Calculated properties

PBE+D3 predicts that a neutral vacant Cl site (Va_Cl) in fluorite-type strontium chloride (24-atom cell) (remark: doubtful) has a net spin moment of the cell of 0.000 μB and a largest spin moment on one atom of 0.000 μB.